Q: What does r²SCAN+rVV10 give for an N atom (bonded to 2 C and Mo; 3.1 Å above the adsorbate-free surface's top heavy atom; one of 2 alike) of intact adsorbed Mo(NMe2)4 on amorphous Si3N4 with 4.3 NH2 and 4.3 NH per nm² (coverage 0.86 per nm²) (remark: one small patch, and a learned potential made the glass; the surface is metastable, as it has a lower form; partly dissociated, with a bond stretched by over 18%; a bond of the surface opens)?
A: The d_N-C is 1.45 Å and the d_N-Mo is 1.95 Å.

Q: What does r²SCAN+rVV10 give for an N atom (in C8H26N4Zr; bonded to 2 C and Zr; one of 2 alike) of reacted Zr(NMe2)4 (turned into C8H26N4Zr (with H2 from the slab, on O)) on α-cristobalite SiO2(101) with 4.9 single silanols per nm² (coverage 0.61 per nm²) (remark: other products may be lower)?
A: The d_N-C is 1.45 Å, the d_N-Zr is 2.10 Å and the height along the surface normal, measured from the adsorbate-free slab's topmost heavy atom is 2.9 Å.

Task: estimate the r²SCAN+rVV10 result for an N atom (bonded to 2 C and Si, and to Co of the surface; one of 2 alike) of intact adsorbed SiMe2(NMe2)2 on bare Co(0001) slab (at a coverage of 1.19/nm²).
Answer: d_N-C 1.48 Å, d_N-Si 1.79 Å, nitrogen–cobalt bond distance to the surface 2.26 Å and height along the surface normal, measured from the adsorbate-free slab's topmost heavy atom 2.5 Å

Task: estimate the r²SCAN+rVV10 result for an N atom (bonded to 2 C and Si; accepting an H bond from O) of intact adsorbed SiH3(NiPr2) on hydroxylated (-111) surface of monoclinic HfO2 with 2.3 terminal and 2.3 bridging OH groups per nm² (at a coverage of 0.76/nm²).
Answer: d_N-C 1.49 Å, d_N-Si 1.76 Å, hydrogen-bond distance to the H of the donor O–H group 1.67 Å and height along the surface normal, measured from the adsorbate-free slab's topmost heavy atom 1.8 Å

Q: What does r²SCAN+rVV10 give for an N atom (in C6H15NSi; bonded to 2 C and Si, and to W of the surface) of reacted SiH3(NiPr2) (split into C6H16NSi (on W) and H (on W)) on bare W(110) slab (at a coverage of 0.88/nm²) (remark: other products may be lower)?
A: The d_N-C is 1.51 Å, the d_N-Si is 1.85 Å, the nitrogen–tungsten bond distance to the surface is 2.32 Å and the height along the surface normal, measured from the adsorbate-free slab's topmost heavy atom is 2.4 Å.

Task: estimate the r²SCAN+rVV10 result for an N atom (in C6H19AlN3; bonded to 2 C and Al, and to Al of the surface) of reacted Al(NMe2)3 (turned into C6H19AlN3 (with H from the slab, on Al and O)) on OH-terminated amorphous Al2O3 (7.2 OH nm⁻²) (at a coverage of 0.90/nm²) (remark: one small patch, and a learned potential made the glass; the surface is metastable, as it has a lower form; other products may be lower).
Answer: d_N-C 1.47 Å, d_N-Al 1.90 Å, nitrogen–aluminum bond distance to the surface 2.10 Å and height along the surface normal, measured from the adsorbate-free slab's topmost heavy atom 0.1 Å

Q: What does r²SCAN+rVV10 give for an N atom (bonded to C and N, and to Cu of the surface) of intact adsorbed 1,2,4-triazole on bare Cu(111) slab (at a coverage of 1.14/nm²)?
A: The d_N-C is 1.33 Å, the bond distance R(N–N) is 1.35 Å, the nitrogen–copper bond distance to the surface is 2.01 Å and the height along the surface normal, measured from the adsorbate-free slab's topmost heavy atom is 2.2 Å.

Q: What does r²SCAN+rVV10 give for an N atom (in C8H24N4Ta; bonded to 2 C and Ta, and to Mo of the surface) of reacted Ta(NMe2)5 (split into C8H24N4Ta (on Mo and O) and C2H6N (on Mo)) on p(2×1)-O/Mo(110) (0.5 ML, threefold hollow) (at a coverage of 0.89/nm²) (remark: other products may be lower)?
A: The d_N-C is 1.48 Å, the d_N-Ta is 2.24 Å, the nitrogen–molybdenum bond distance to the surface is 2.47 Å and the height along the surface normal, measured from the adsorbate-free slab's topmost heavy atom is 1.2 Å.

Q: What does r²SCAN+rVV10 give for an N atom (bonded to 2 C and Zr, and to Ru of the surface; one of 3 alike) of intact adsorbed Zr(NMe2)4 on bare Ru(0001) slab (at a coverage of 0.99/nm²)?
A: The d_N-C is 1.46 Å, the d_N-Zr is 2.16 Å, the nitrogen–ruthenium bond distance to the surface is 2.22 Å and the height along the surface normal, measured from the adsorbate-free slab's topmost heavy atom is 2.3 Å.

Q: What does r²SCAN+rVV10 give for an N atom (in C2H6N; bonded to 2 C, and to Ti of the surface) of the adsorbed product of the step SiMe3(NMe2) → SiMe3* + NMe2* on clean anatase TiO2(101) surface (at a coverage of 0.86/nm²) (remark: the product may have lower forms)?
A: The d_N-C is 1.45 Å, the nitrogen–titanium bond distance to the surface is 1.90 Å and the height along the surface normal, measured from the adsorbate-free slab's topmost heavy atom is 1.3 Å.

Task: estimate the RPBE at r²SCAN's lattice result for the nitrogen–phosphorus complex (N_{i}–P_{C}) in 4H-SiC (4H, q = 0, C1 defect symmetry).
Answer: N–C bond length at the defect 1.431 Å

Task: estimate the r²SCAN+rVV10 result for an N atom (bonded to 2 C and Hf, and to Si of the surface; one of 3 alike) of intact adsorbed Hf(NMe2)4 on pristine CoSi2(111) terminated by a complete Si–Co–Si triple layer (at a coverage of 0.91/nm²).
Answer: d_N-C 1.48 Å, d_N-Hf 2.28 Å, nitrogen–silicon bond distance to the surface 1.87 Å and height along the surface normal, measured from the adsorbate-free slab's topmost heavy atom 1.9 Å

Task: estimate the r²SCAN+rVV10 result for an N atom (in C8H25N4Zr; bonded to 2 C and Zr; one of 3 alike) of reacted Zr(NMe2)4 (turned into C8H25N4Zr (with H from the slab, on O)) on OH/H-terminated Si(100)-(2×1) (one of each per dimer, all OH on the same side of the dimer row) (at a coverage of 0.85/nm²) (remark: other products may be lower).
Answer: d_N-C 1.44 Å, d_N-Zr 2.06 Å and height along the surface normal, measured from the adsorbate-free slab's topmost heavy atom 3.2 Å

Task: estimate the r²SCAN+rVV10 result for an N atom (bonded to 2 C and Al; one of 3 alike) of gaseous tris(dimethylamido)aluminium (Al(NMe2)3) (one molecule in free space).
Answer: d_N-C 1.45 Å and d_N-Al 1.78 Å

Q: What does r²SCAN+rVV10 give for an N atom (bonded to 2 C and W; one of 2 alike) of gaseous bis(tert-butylimido)bis(dimethylamido)tungsten (W(NtBu)2(NMe2)2) (one molecule in free space)?
A: The d_N-C is 1.45 Å and the d_N-W is 1.97 Å.

Q: What does r²SCAN+rVV10 give for an N atom (in C3H10AlN; bonded to 3 C and Al) of reacted AlH3(NMe3) (split into C3H11AlN (on Ni and Si) and H (on Si)) on clean (010)-oriented NiSi surface (Pnma convention, b shorter than a and c) (at a coverage of 0.89/nm²) (remark: the thin slab distorts; the surface is metastable, as it has a lower form; other products may be lower)?
A: The d_N-C is 1.48 Å, the d_N-Al is 2.06 Å and the height along the surface normal, measured from the adsorbate-free slab's topmost heavy atom is 3.2 Å.

Q: What does r²SCAN+rVV10 give for an N atom (bonded to 2 C and Si) of gaseous (diethylamino)silane (SiH3(NEt2)) (one molecule in free space)?
A: The d_N-C is 1.46 Å and the d_N-Si is 1.72 Å.

Q: What does r²SCAN+rVV10 give for an N atom (bonded to 2 C and Sn; one of 3 alike) of gaseous tris(dimethylamido)(methyl)tin (SnMe(NMe2)3) (one molecule in free space)?
A: The d_N-C is 1.45 Å and the d_N-Sn is 2.04 Å.

Task: estimate the r²SCAN+rVV10 result for an N atom (bonded to 2 C and Si, and to Al of the surface) of intact adsorbed SiH3(NMe2) on clean (110)-oriented NiAl surface (at a coverage of 1.08/nm²).
Answer: d_N-C 1.48 Å, d_N-Si 1.83 Å, nitrogen–aluminum bond distance to the surface 2.13 Å and height along the surface normal, measured from the adsorbate-free slab's topmost heavy atom 2.3 Å

Q: What does r²SCAN+rVV10 give for an N atom (bonded to 2 C and Si; one of 3 alike) of gaseous tris(dimethylamino)silane (SiH(NMe2)3) (isolated molecule)?
A: The d_N-C is 1.45 Å and the d_N-Si is 1.71 Å.

Q: What does r²SCAN+rVV10 give for an N atom (bonded to 2 C and Sn; one of 4 alike) of gaseous tetrakis(dimethylamido)tin (Sn(NMe2)4) (one molecule in free space)?
A: The d_N-C is 1.45 Å and the d_N-Sn is 2.03 Å.

Q: What does r²SCAN+rVV10 give for an N atom (bonded to 2 C and In, and to Ga of the surface) of intact adsorbed In(NMe2)3 on bare amorphous InGaZnO4 substrate (at a coverage of 0.86/nm²) (remark: one small patch, and a learned potential made the glass)?
A: The d_N-C is 1.47 Å, the d_N-In is 2.25 Å, the nitrogen–gallium bond distance to the surface is 2.12 Å and the height along the surface normal, measured from the adsorbate-free slab's topmost heavy atom is 0.1 Å.

Task: estimate the r²SCAN+rVV10 result for an N atom (bonded to 2 C, and to Al of the surface) of intact adsorbed pyridine on clean (10-10)-oriented AlN surface (at a coverage of 1.08/nm²).
Answer: d_N-C 1.35 Å, nitrogen–aluminum bond distance to the surface 2.02 Å and height along the surface normal, measured from the adsorbate-free slab's topmost heavy atom 2.0 Å

Q: What does r²SCAN+rVV10 give for an N atom (bonded to 2 C and Ta, and to Ti of the surface; one of 3 alike) of intact adsorbed Ta(NMe2)5 on clean (100)-oriented TiN surface (at a coverage of 0.86/nm²)?
A: The d_N-C is 1.47 Å, the d_N-Ta is 2.27 Å, the nitrogen–titanium bond distance to the surface is 2.28 Å and the height along the surface normal, measured from the adsorbate-free slab's topmost heavy atom is 2.3 Å.